An O atom (bonded to 3 In and 1 Ga at 1.87 to 2.43 Å) in amorphous InGaZnO4 generated with a cooling rate of 3 K/ps (pristine structure from quench run 2) was studied in LAK on r2SCAN geometries (remark: such values missed their lab check; a learned potential made the glass), where its electric quadrupole coupling constant C_Q of the O-17 nucleus equals -2.43 MHz.